Simulation summary

TaO2F (P42/mmc), at p = 6 GPa | PBE (remark: doubtful) | me* 0.55 mₑ
Sc5InN6 (Cmmm), +3% shear strain between [100] and [001] | PBE (remark: doubtful: the gap is so narrow that the bands may be inverted) | me* 0.27 mₑ
CaCNAs (R3m) | PBEsol | me* 1.39 mₑ
HfZrN2Br2, sheet | r2SCAN | me* 0.56 mₑ
La2ScAlO6 (C2/m), at the lattice parameters of La2LuAlO6 | PBEsol | me* 1.01 mₑ
GeHfO3 (Amm2) | PBEsol | me* 0.50 mₑ
Pb8SeTe7 (C2/m) | LDA (remark: doubtful) | me* 0.12 mₑ
InGaO3 (P63/mmc), (0001) in-plane biaxial strain of +1.6%, no out-of-plane cell relaxation | LDA | me* 0.19 mₑ